Compound	System	Functional	Remark	log10 of the hop rate (s⁻¹) for the lowest-barrier H jump between metal atoms, charge state -1, 100 °C	log10 of the hop rate (s⁻¹) for the lowest-barrier H jump between metal atoms, charge state -1, 250 °C	log10 of the hop rate (s⁻¹) for the lowest-barrier H jump between metal atoms, charge state -1, 400 °C
hydrogen interstitial in low-density a-InGaZnO4 with a density of 5.53 g cm⁻³	site-averaged	HSE06 + transition-state theory with r²SCAN prefactors	a learned potential made the glass; not checked against measurements; in r2SCAN it would probably ionise first at some sites	1.6	4.9	6.7